| Compound | Symmetry | Theory | Density [g/cm^3] | E_hull (compound itself excluded from the hull) [meV per atom] | Cohesive energy Ec [eV atom⁻¹] |
|---|---|---|---|---|---|
| Na2LiGa3I12 | P21/c | r2SCAN+rVV10 | 4.32 | 1 | 2.55 |